{"formula": "bare Mo(110)", "case": "O atom (bonded to C and Hf, and to Mo of the surface) of intact adsorbed Hf(MeCp)2Me(OMe), coverage 0.65 per nm²", "xc": "RPBE ΔSCF on r2SCAN+rVV10 geometries", "remark": "not checked against measurements; partly dissociated, with a bond stretched by over 18%; at best metastable, as a reacted form is lower", "core-level O 1s binding-energy shift (relative to O bonded to C and Hf in gaseous Hf(MeCp)2Me(OMe), after adding the adsorbate-free surface's work function) [eV]": 0.19}
{"formula": "a-SiO₂ on a-InGaZnO₄ (model 2)", "case": "O atom (bonded to 1 O at 1.44 Å, 1 Ga at 1.92 Å and 1 In at 2.34 Å; 3.2 Å from the defect's centre; 2.3 Å into the amorphous InGaZnO4 from the interface) at a Ga vacancy with added H (charge 0; 1.3 Å into the amorphous InGaZnO4 from the interface) in a stack", "xc": "PBEsol ΔSCF on HSE06 geometries", "remark": "atoms' shifts narrowly missed their lab check; one small model of the interface; includes a wider rearrangement of the stack; atoms move off their sites", "core-level O 1s binding-energy shift (relative to the same atom without the defect) [eV]": 1.03, "initial-state part of the O 1s shift (relative to the same atom without the defect) [eV]": 0.76, "final-state (screening) part of the O 1s shift (relative to the same atom without the defect) [eV]": 0.27}
{"formula": "monoclinic hafnium dioxide", "case": "zirconium-copper pair (Zr(Hf)–Cuᵢ), charge -1, atom: O with 1 Cu at 2.02 Å, 2 Hf at 2.08 to 2.15 Å, 1 Zr at 2.17 Å and 1 O at 2.55 Å, 2.0 Å from the defect", "xc": "r2SCAN ΔSCF", "remark": "such values missed their lab check", "core-level O 1s binding-energy shift (relative to the same site in the perfect crystal) [eV]": -0.42, "core-level O 1s binding-energy shift (relative to the mean over O's sites in the perfect crystal) [eV]": -0.66, "initial-state part of the O 1s shift (relative to the same site in the perfect crystal) [eV]": 0.02, "final-state (screening) part of the O 1s shift (relative to the same site in the perfect crystal) [eV]": -0.44}
{"formula": "amorphous In-Ga-Zn oxide (In:Ga:Zn = 5:1:3)", "case": "O atom (of a hydroxyl; neighbours Zn at 2.20 Å (which has 5 O), In at 2.25 Å (6 O), In at 2.32 Å (5 O), In at 2.46 Å (6 O); H at 0.975 Å; 0.98 Å from the defect) at interstitial H (charge +1; as a hydroxyl; nearest metals Zn at 2.6 Å, In at 2.6 Å, In at 2.7 Å, In at 2.7 Å and In at 2.8 Å)", "xc": "HSE06 ΔSCF on r2SCAN geometries", "remark": "a learned potential made the glass; without the cell's charged background, about 0.2 eV higher per unit of positive charge", "core-level O 1s binding-energy shift (relative to its element's mean in the defect-free film) [eV]": 1.57}
{"formula": "fluorinated bixbyite In₂O₃(111) slab with 3.4 bridge-site F atoms per nm² of surface", "case": "O atom (in CHO2; bonded to C, and to In of the surface; one of 2 alike) of reacted HCOOH (split into CHO2 (on In) and H (on O)), coverage = 0.56/nm2", "xc": "HSE06 ΔSCF on r2SCAN+rVV10 geometries", "remark": "not checked against measurements; other products may be lower", "core-level O 1s binding-energy shift (relative to O bonded to C in gaseous HCOOH) [eV]": -1.28}
{"formula": "amorphous indium-gallium oxide (1:1 In:Ga)", "case": "O atom (neighbours Ga at 1.83 Å (which has 4 O), Ga at 1.92 Å (4 O), Ga at 1.96 Å (3 O); 3.3 Å from the defect) at an O vacancy (charge 0; the missing O was bonded to 3 In and 1 Ga; nearest metals Ga at 1.6 Å, In at 2.1 Å, In at 2.6 Å, In at 2.6 Å and Ga at 3.6 Å)", "xc": "r2SCAN ΔSCF", "remark": "not checked against measurements; a learned potential made the glass", "core-level O 1s binding-energy shift (relative to its element's mean in the defect-free film) [eV]": 0.80}
{"formula": "A-lanthanum(III) oxide", "case": "strontium-vacancy pair (Sr(La)–Vac(O)), charge +1, on the O site with 4 La at 2.37 to 2.45 Å, atom: O with 5 La at 2.63 to 2.78 Å and 1 Sr at 2.68 Å, 2.7 Å from the defect", "xc": "r2SCAN ΔSCF", "remark": "such values missed their lab check", "core-level O 1s binding-energy shift (relative to the same site in the perfect crystal) [eV]": -0.01, "core-level O 1s binding-energy shift (relative to the mean over O's sites in the perfect crystal) [eV]": -0.27, "initial-state part of the O 1s shift (relative to the same site in the perfect crystal) [eV]": -0.05, "final-state (screening) part of the O 1s shift (relative to the same site in the perfect crystal) [eV]": 0.04}
{"formula": "amorphous phase of In-Ga-Zn-O with 4:1:1 cation stoichiometry", "case": "O atom (of a hydroxyl; neighbours In at 2.14 Å (which has 5 O), In at 2.30 Å (5 O), In at 2.34 Å (5 O); H at 0.991 Å; 0.99 Å from the defect) at an O vacancy holding two H (charge +2; as one H on metal and a hydroxyl; the missing O was bonded to 4 In; nearest metals In at 2.1 Å, In at 2.3 Å, In at 2.5 Å, In at 2.6 Å and Ga at 3.3 Å)", "xc": "HSE06 ΔSCF on r2SCAN geometries", "remark": "a learned potential made the glass; without the cell's charged background, about 0.2 eV higher per unit of positive charge", "core-level O 1s binding-energy shift (relative to its element's mean in the defect-free film) [eV]": 1.79}
{"formula": "Al₂O₃ (amorphous) on In₂O₃(001) (bixbyite)", "case": "O atom (bonded to 2 Al at 1.85 to 2.01 Å and 2 In at 2.24 to 2.37 Å; 1.9 Å from the defect's centre; 0.4 Å into the amorphous Al2O3 from the interface) at an O vacancy (charge +2; 0.1 Å into the amorphous Al2O3 from the interface) in a stack", "xc": "HSE06 ΔSCF", "remark": "atoms' shifts narrowly missed their lab check; one small model of the interface; includes a wider rearrangement of the stack; includes this model's interface dipole", "core-level O 1s binding-energy shift (relative to the mean line inside the bixbyite In2O3 without the defect) [eV]": 1.92}
{"formula": "amorphous indium-gallium oxide (1:2 In:Ga)", "case": "O atom (neighbours Ga at 1.85 Å (which has 4 O), Ga at 1.86 Å (4 O), Ga at 1.96 Å (5 O); 3.0 Å from the defect) at an O vacancy (charge +2; the missing O was bonded to 3 Ga; nearest metals Ga at 2.2 Å, Ga at 2.6 Å, Ga at 2.6 Å, Ga at 3.1 Å and Ga at 3.2 Å)", "xc": "LAK ΔSCF on r2SCAN geometries", "remark": "not checked against measurements; a learned potential made the glass; includes a lasting rearrangement of the glass; without the cell's charged background, about 0.2 eV higher per unit of positive charge", "core-level O 1s binding-energy shift (relative to its element's mean in the defect-free film) [eV]": 0.70}
{"formula": "amorphous HfO₂ film on a monolayer of WS₂", "case": "O atom (bonded to 1 O at 1.44 Å and 3 Hf at 2.30 to 2.32 Å; 1.4 Å from the defect's centre; 3.2 Å into the amorphous HfO2 from the interface) at an O dangling bond (backed by one Hf) (charge +1; 2.5 Å into the amorphous HfO2 from the interface) in a stack", "xc": "PBEsol ΔSCF on HSE06+D3(BJ) geometries", "remark": "atoms' shifts narrowly missed their lab check; one small model of the interface; atoms move off their sites", "core-level O 1s binding-energy shift (relative to the mean line inside the amorphous HfO2 without the defect) [eV]": 2.61, "initial-state part of the O 1s shift (relative to the mean line inside the amorphous HfO2 without the defect) [eV]": 2.58, "final-state (screening) part of the O 1s shift (relative to the mean line inside the amorphous HfO2 without the defect) [eV]": 0.03}
{"formula": "amorphous gallium-zinc oxide (1:2 Ga:Zn)", "case": "hydroxyl's O at an O vacancy holding two H (charge +2)", "xc": "LAK ΔSCF on r2SCAN geometries", "remark": "a learned potential made the glass; without the cell's charged background, about 0.2 eV higher per unit of positive charge; some sites include a lasting rearrangement of the glass", "core-level O 1s binding-energy shift (relative to its element's mean in the defect-free film, mean over 7 sites) [eV]": 1.69, "core-level O 1s binding-energy shift (relative to its element's mean in the defect-free film, lowest of 7 sites) [eV]": 0.94, "core-level O 1s binding-energy shift (relative to its element's mean in the defect-free film, highest of 7 sites) [eV]": 2.28}
{"formula": "α-cristobalite SiO2(101) with 4.9 single silanols per nm²", "case": "O atom (in C5H5MgO3; bonded to 2 O) of the adsorbed product of the step O-Mg(C5H5)* + O3 → O-Mg(C5H5O3)* (earlier: MgCp2 binds at O-H and loses Cp as CpH), coverage 0.61 per nm²", "xc": "PBEsol ΔSCF on r2SCAN+rVV10 geometries", "remark": "not checked against measurements; the product may have lower forms; less sure, as electrons probably drifted into a level that the hole pulls down", "core-level O 1s binding-energy shift (relative to O bonded to 2 O in gaseous O3) [eV]": -7.86}
{"formula": "amorphous gallium-zinc oxide (2:1 Ga:Zn)", "case": "O atom (neighbours Ga at 1.84 Å (which has 4 O), Ga at 1.95 Å (3 O), Zn at 2.03 Å (4 O), Zn at 2.38 Å (5 O); 3.26 Å from the defect) at an O vacancy (charge 0; the missing O was bonded to 2 Ga and 1 Zn; nearest metals Ga at 1.5 Å, Ga at 1.5 Å, Zn at 2.3 Å, Ga at 2.9 Å and Ga at 3.3 Å)", "xc": "LAK ΔSCF on r2SCAN geometries", "remark": "not checked against measurements; a learned potential made the glass", "core-level O 1s binding-energy shift (relative to its element's mean in the defect-free film) [eV]": -0.14}
{"formula": "InGaZnO₄ in a low-density amorphous state at 4.75 g/cm³", "case": "O atom (neighbours Zn at 1.89 Å (which has 3 O), Zn at 1.96 Å (4 O), Zn at 2.00 Å (4 O), Zn at 2.04 Å (4 O); 2.74 Å from the defect) at an O vacancy (charge +2; the missing O was bonded to 1 In and 3 Zn; nearest metals Zn at 2.0 Å, Zn at 2.5 Å, In at 2.5 Å, Zn at 2.9 Å and Zn at 3.2 Å)", "xc": "HSE06 ΔSCF on r2SCAN geometries", "remark": "not checked against measurements; a learned potential made the glass; without the cell's charged background, about 0.2 eV higher per unit of positive charge", "core-level O 1s binding-energy shift (relative to its element's mean in the defect-free film) [eV]": 0.06}
{"formula": "amorphous phase of In-Ga-Zn-O with 2:1:3 cation stoichiometry", "case": "O atom (neighbours Zn at 1.85 Å (which has 4 O), Zn at 1.91 Å (4 O), Zn at 1.94 Å (4 O); 3.01 Å from the defect) at an O vacancy holding one H (charge -1; as H on metal; the missing O was bonded to 2 In, 1 Ga and 1 Zn; nearest metals In at 2.0 Å, In at 2.2 Å, Zn at 2.5 Å, Ga at 3.0 Å and Zn at 3.1 Å)", "xc": "HSE06 ΔSCF on r2SCAN geometries", "remark": "not checked against measurements; a learned potential made the glass; metals trap two of the electrons, and in HSE06 such forms are almost never as stable as charge +1; without the cell's charged background, about 0.2 eV higher per unit of positive charge", "core-level O 1s binding-energy shift (relative to its element's mean in the defect-free film) [eV]": -0.69}